Simulation summary

We ran r²SCAN on K1 Li3 Np2 S6 in C2/m and found that its main component Vzz of the EFG tensor at K is -1.94 ×10²¹ V/m², its ηQ(K) is 0.01, its size of the K NMR quadrupolar coupling CQ is 2.83 MHz and its maximum potassium nuclear quadrupole resonance (NQR) frequency is 1.41 MHz.

When Ce1 Cl8 Fe2 in C2/m is calculated with r2SCAN+U+rVV10, the main component Vzz of the EFG tensor at Fe is 11.2 ×10²¹ V/m² and the ηQ(Fe) is 0.35.

When double half-Heusler Ti2FeNiSb2 in I-42d is calculated with r²SCAN, the main component Vzz of the EFG tensor at Ni is -0.50 ×10²¹ V/m², the ηQ(Ni) is 0.00, the size of the Ni NMR quadrupolar coupling CQ is 1.94 MHz, the maximum nickel nuclear quadrupole resonance (NQR) frequency is 0.971 MHz, the main component Vzz of the EFG tensor at Sb is -4.08 ×10²¹ V/m² and the ηQ(Sb) is 0.90.

We ran r2SCAN+rVV10 on Ag1 Al2 Au1 Te4 in I-42m and found that its main component Vzz of the EFG tensor at Ag is -3.64 ×10²¹ V/m², its ηQ(Ag) is 0.00, its main component Vzz of the EFG tensor at Al is 0.53 ×10²¹ V/m², its ηQ(Al) is 0.00, its size of the Al NMR quadrupolar coupling CQ is 1.89 MHz and its maximum aluminum nuclear quadrupole resonance (NQR) frequency is 0.566 MHz.

When Ba2SrSnSe4 in P2/m is calculated with r2SCAN+rVV10, the main component Vzz of the EFG tensor at Sr is 1.24 ×10²¹ V/m², the ηQ(Sr) is 0.15, the size of the Sr NMR quadrupolar coupling CQ is 9.13 MHz, the maximum strontium nuclear quadrupole resonance (NQR) frequency is 1.52 MHz, the main component Vzz of the EFG tensor at Sn is 0.37 ×10²¹ V/m² and the ηQ(Sn) is 0.20.

We ran r²SCAN on KGa(SeO4)2 in C2/m and found that its main component Vzz of the EFG tensor at K is -2.14 ×10²¹ V/m², its ηQ(K) is 0.12, its size of the K NMR quadrupolar coupling CQ is 3.12 MHz, its maximum potassium nuclear quadrupole resonance (NQR) frequency is 1.56 MHz, its main component Vzz of the EFG tensor at Ga is -1.62 ×10²¹ V/m² and its ηQ(Ga) is 0.85.

We ran r²SCAN on Cu1 Rh5 V4 in P4/mmm and found that its main component Vzz of the EFG tensor at Cu is 0.54 ×10²¹ V/m², its ηQ(Cu) is 0.01, its size of the Cu NMR quadrupolar coupling CQ is 2.88 MHz and its maximum copper nuclear quadrupole resonance (NQR) frequency is 1.44 MHz.

When Ga1 Ir2 Mg1 in P4/mmm is calculated with r²SCAN, the main component Vzz of the EFG tensor at Mg is -0.61 ×10²¹ V/m², the ηQ(Mg) is 0.00, the size of the Mg NMR quadrupolar coupling CQ is 2.93 MHz, the maximum magnesium nuclear quadrupole resonance (NQR) frequency is 0.880 MHz, the main component Vzz of the EFG tensor at Ga is 2.63 ×10²¹ V/m² and the ηQ(Ga) is 0.00.